Simulation summary

formula, space group, system, functional, remark, result
Rh6FeNb, "P4/mmm, tetragonal", "Ni on the Fe site (Ni_Fe), 1 in 4", r²SCAN, -, substitutional energy 0.84 eV
Al4Mo11Nb, "I-42m, tetragonal", "neutral Mo-site vacancy (V_Mo) (site 1 of 3), 32-atom cell", GGA-PBEsol, -, density of states within about 0.4 eV of the Fermi energy 0.578 states/eV per atom
hexagonal Ta2N, "P-31m, trigonal", -, HSEsol, -, density of states within about 0.4 eV of the Fermi energy 0.274 states/eV per atom
Al10Ga2SiAs5Sb6, "Cm, monoclinic", close pair, LDA, doubtful: it includes the strain energy of another functional's geometry, E(pair) − E(isolated defects) -0.018 eV
Rb2NaCuF6, Fm-3m, "Au substituting for Cu, 1 in 4", optB86b-vdW, -, calculated largest energy gap near the Fermi level 3.682 eV; calculated energy separation between the highest filled and lowest empty states 0.026 eV
ordered AgInSe1.25S0.75, "P1, triclinic", -, WC, -, direction-averaged hole mass mh (harmonic mean) 0.157 mₑ
AlNiSc2, "P4/mmm, tetragonal", "(110) surface, 4.5 Å film", r²SCAN, -, density of states within about 0.2 eV of the Fermi energy 1.198 states/eV per atom
Ru2Rh2Co5, Imm2, -, r²SCAN, -, density of states within about 0.4 eV of the Fermi energy 1.085 states/eV per atom; spin polarization near the Fermi level -21.84 %; largest atomic spin magnetic moment 2.014 μB; mixing enthalpy with respect to I4/mmm Rh4Co5 and I4/mmm Ru4Co5 16.76 meV/atom
Ga3FeMg2, "P63/mmc, hexagonal", "neutral Mg antisite on the Ga site (Mg_Ga), 36-atom cell, from the pure elements", HSE, doubtful: it includes the strain energy of another functional's geometry, formation enthalpy 0.67 eV
perite BiPbO2Cl, -, "(110) surface, 5.1 Å film", HSE, -, CBM depth below vacuum 2.08 eV
CsTe, "Pbam, orthorhombic", "Ba on the Cs site (Ba_Cs), 25% Ba", HSE, -, calculated largest energy gap near the Fermi level 0.811 eV; calculated energy separation between the highest filled and lowest empty states 0.811 eV; net spin magnetic moment per cell 1 μB; largest atomic spin magnetic moment 0.322 μB
TiZrN, "C2/m, monoclinic", "(010) surface, 6.3 Å film", r²SCAN, -, density of states within about 0.2 eV of the Fermi energy 0.844 states/eV per atom